[HSE] GaInS2 (I4/mcm): calculated band gap = 0.47 eV
[r²SCAN] AsNi2 (P4/nmm): mean Bader charge (Ni) = 0.14 e, mean Bader charge (As) = -0.28 e